First-principles data

Q: What does HISS give for the WRh3 (1 0 0) surface in Pmmn (8.6 Å film)?
A: The average DOS within approximately ±0.2 eV of the Fermi level is 0.688 states/eV per atom.

Q: What does r2SCAN meta-GGA give for a (100) film of Au6AgIn2 (about 9 Å thick)?
A: The average DOS within approximately ±0.2 eV of the Fermi level is 0.333 states/eV per atom.

Q: What does DFT-LDA give for the TiNb2Mo3 (0 1 0) surface in Cmm2 (9.0 Å film)?
A: The average DOS within approximately ±0.2 eV of the Fermi level is 1.179 states/eV per atom.

Task: estimate the HSE06 hybrid DFT result for the (001) surface of La5RuTe4 in I4/m (12.8 Å film).
Answer: average DOS within approximately ±0.2 eV of the Fermi level 0.407 states/eV per atom